DFT results

We ran HISS on Cu_Au in TiAu2Al [Fm-3m] (1 in every 16 substituted) and found that its density of states within about 0.4 eV of the Fermi energy is 0.315 states/eV per atom.
When HfSc7As4 [I-42m] is calculated with MS-B86bl (remark: doubtful), the density of states within about 0.4 eV of the Fermi energy is 0.725 states/eV per atom and the mixing enthalpy with respect to P4/nmm Sc2As and P4/nmm Hf2As is 0.420 meV per atom.
We ran DFT-r2SCAN on O substituting for N (site 3 of 4) in Hf3Ti5N8 [R-3m] (4.17% O) and found that its density of states within about 0.4 eV of the Fermi energy is 0.374 states/eV per atom.
We ran SG4 on Pd_Ca^{0} in Ca2Pt3PdSi4 [C222] (cell size N_atoms = 30) and found that its density of states within about 0.4 eV of the Fermi energy is 0.431 states/eV per atom.
When Pd2Au3In3 [P31m] is calculated with DFT-PBEsol, the density of states within about 0.4 eV of the Fermi energy is 0.240 states/eV per atom.
When Sc3RhAl3Si2 [P-62m] is calculated with DFT-r2SCAN, the density of states within about 0.4 eV of the Fermi energy is 0.332 states/eV per atom.
We ran r2SCAN+SOC on Au7Cu2 [P-62m] (remark: doubtful) and found that its density of states within about 0.4 eV of the Fermi energy is 0.320 states/eV per atom.
When Y_V in CV2 [P-3m1] (1 in every 18 substituted) is calculated with r2SCAN+SOC, the density of states within about 0.4 eV of the Fermi energy is 0.609 states/eV per atom.
When Mg_Cu^{0} (site 1 of 4) in Mg3YCu8 [P1] (cell size N_atoms = 36) is calculated with DFT-HSE06, the density of states within about 0.4 eV of the Fermi energy is 0.377 states/eV per atom.
When zirconium disilicide [Cmcm] is calculated with DFT-HSE06, the density of states within about 0.4 eV of the Fermi energy is 0.221 states/eV per atom.
When Va_Mo^{0} in MoRh2Co [I4/mmm] (cell size N_atoms = 32) is calculated with DFT-r2SCAN, the density of states within about 0.4 eV of the Fermi energy is 0.806 states/eV per atom, the spin polarisation of the electronic states near the Fermi level is -15.72 %, the net magnetic moment of the simulation cell (spin only) is 16.21 Bohr magnetons and the maximum local spin moment is 1.975 Bohr magnetons.
We ran BLYP on NbAlF5 [C2/m] (remark: doubtful: the average over energy may be far from the value at the Fermi level itself, and can even change the other way) and found that its density of states within about 0.4 eV of the Fermi energy is 0.817 states/eV per atom.
When Sr2PdNiAs4 [Pm] is calculated with HSE03, the density of states within about 0.4 eV of the Fermi energy is 0.322 states/eV per atom.
We ran optB86b-vdW on Au_Al (site 1 of 3) in MnAl6 [Cmcm] (1 in every 24 substituted) and found that its density of states within about 0.4 eV of the Fermi energy is 0.422 states/eV per atom.
We ran HISS on O_N (site 6 of 8) in HfZr2Ti5N8 [R3m] (4.17% O-doped) (remark: doubtful: the cells may differ in a second way, such as a distortion that only some of them made, so their differences needn't come from the stated change) and found that its density of states within about 0.4 eV of the Fermi energy is 0.222 states/eV per atom.
We ran HISS on TaRh2Ni [P4/mmm] and found that its density of states within about 0.4 eV of the Fermi energy is 0.520 states/eV per atom.